Computed values

Sr3OS2 (P-3m1) by evGW@r2SCAN => calculated band gap 4.44 eV
ordered In0.5Al0.25Ga0.25S (P1) by PET-OMat-S (machine-learned potential) => lowest optical phonon at the zone centre (negative if imaginary) 15.26 cm⁻¹
CuRhZnSi (F-43m) by PET-MAD-S 1.6 (machine-learned potential) => lowest optical phonon at the zone centre (negative if imaginary) 136.9 cm⁻¹
MgZn2Te3 (Cmc21) by r2SCAN => density 4.914 g/cm³, mean distance to the nearest neighbour 2.675 Å, lattice constant a 13.21 Å, lattice constant b 7.627 Å, lattice constant c 7.214 Å, mean distance from the Te site to its 4 nearest neighbours 2.701 Å
TaLaSi (P4/nmm) by HSE06 (remark: doubtful: it includes the strain energy of another functional's geometry) => energy of formation -0.61 eV per atom
ordered Cd0.2Zn0.8Se0.2Te0.8 (R3m), biaxially strained by -2.4% in the (10-10) plane by HSE06 => lattice constant a 4.380 Å, lattice constant c 52.11 Å, density 5.673 g/cm³, mean distance to the nearest neighbour 2.592 Å, shortest distance from Se to its first shell of neighbours 2.443 Å, longest distance from Se to its first shell of neighbours 2.618 Å
Ti3Sr4O10 (I4/mmm), ε_biax = +1% in the (001) plane, all other strains zero by HSE06 => calculated smallest direct gap 3.631 eV
AgBa2Sb (R3m) by WC => hole mass (harmonic mean over directions) 0.753 m_e
RbCO3 (R-3c), -3.6% biaxial strain in the (11-20) plane, other dimensions held by r2SCAN => mean distance to the nearest neighbour 1.574 Å, shortest distance from Rb to its first shell of neighbours 2.805 Å, longest distance from Rb to its first shell of neighbours 2.838 Å
TaHf3N (Pm-3m) by MACE-MPA-0 (machine-learned potential) => bulk modulus 175 GPa
ordered Sc0.6Ga0.4N (R-3m) by BEEF-vdW => calculated band gap 1.05 eV
CaLi2Na2P2 (R-3m), using the Na2Li2SrP2 cell parameters by SG4 (remark: doubtful) => static permittivity 18.1